Within DFT-r2SCAN, Bi_Cu in Cu2SnTe3 (Cm, #8) (substitution level 1/10) is found to have an electronic density of states near the Fermi level (within about 0.4 eV) of 0.284 states/eV per atom. Si substituting for Ge in BaInGa2Ge (C2) (1 in 5) was studied in DFT-HSE06, where its electronic density of states near the Fermi level (within about 0.4 eV) equals 0.273 states/eV per atom. Within DFT-HSE06, a neutral Ag vacancy (next to 6 Ag and 6 Al) in Ag4Al3 (Immm) (35-atom cell) is found to have an electronic density of states near the Fermi level (within about 0.4 eV) of 0.249 states/eV per atom. Within DFT-r2SCAN, SrInSn4 (Immm, #71) is found to have an electronic density of states near the Fermi level (within about 0.4 eV) of 0.405 states/eV per atom. Within DFT-HSE06, Ni_Pd (13-fold site) in Pd6CuSn2 (P4_2/mnm, #136) (substitution level 1/24) is found to have an electronic density of states near the Fermi level (within about 0.4 eV) of 0.302 states/eV per atom. Within SOGGA, Ag_Ru (site 1 of 2) in Ru3Rh2CoAl6 (C2/m, #12) (substitution level 1/6) is found to have an electronic density of states near the Fermi level (within about 0.4 eV) of 0.276 states/eV per atom. K_Ba (next to 1 Cu and 3 Ga) in Ba8CuGa2 (C2/m, #12) (6.25% K doping) was studied in DFT-HSE06, where its electronic density of states near the Fermi level (within about 0.4 eV) equals 0.844 states/eV per atom. Vac_Te^0 (next to 3 Cr and 1 In) in InCr3VTe8 (R3m, #160) (26-site supercell) was studied in DFT-PBEsol, where its electronic density of states near the Fermi level (within about 0.4 eV) equals 0.443 states/eV per atom, its spin polarization near E_F equals 69.33 %, its net magnetic moment of the simulation cell (spin only) equals 19.92 μB and its largest atomic spin magnetic moment equals 3.092 μB. A neutral Pt vacancy in MgRh2Pt (P4/mmm) (32-atom cell) was studied in DFT-PBEsol, where its electronic density of states near the Fermi level (within about 0.4 eV) equals 0.955 states/eV per atom. Within DFT (LDA), ZrNbSn2S8 (Pm, #6) is found to have an electronic density of states near the Fermi level (within about 0.4 eV) of 0.236 states/eV per atom. HfZr3NbN5 (R3m, #160) was studied in HSEsol, where its electronic density of states near the Fermi level (within about 0.4 eV) equals 0.280 states/eV per atom. Within DFT-HSE06, Ni_Cu in Ti6RhCu (Fmmm, #69) (substitution level 1/4) is found to have an electronic density of states near the Fermi level (within about 0.4 eV) of 0.696 states/eV per atom. N_O in americium dioxide (Fm-3m, #225) (substitution level 1/16) was studied in DFT-r2SCAN (remark: doubtful), where its electronic density of states near the Fermi level (within about 0.4 eV) equals 0.648 states/eV per atom and its spin polarization near E_F equals 100 %. Within rVV10, Bi_Te (site 1 of 2) in Pt5S2Se6Te2 (P1, #1) (substitution level 1/4) is found to have an electronic density of states near the Fermi level (within about 0.4 eV) of 0.312 states/eV per atom. Within DFT-r2SCAN, Ga8Si3GeO4 (C2, #5) is found to have an electronic density of states near the Fermi level (within about 0.4 eV) of 0.089 states/eV per atom and an energy relative to the composition-weighted average of Ga2SiO and Ga2GeO in their I-42d forms of 0.345 meV atom⁻¹. Within DFT-HSE06, V_Mg^0 (site 1 of 3) in SrMg5Y4 (P4/mmm, #123) (40-site supercell) is found to have an electronic density of states near the Fermi level (within about 0.4 eV) of 0.813 states/eV per atom.